ordered BaHf0.5Zr0.25Ti0.25S3 [I4mm] / SevenNet-l3i5 (machine-learned potential) (remark: doubtful: the cell and its end members may not have kept one structure) / mixing energy relative to Ba2HfTiS6 and Ba2HfZrS6 in the P4mm structure: 3.184 meV per atom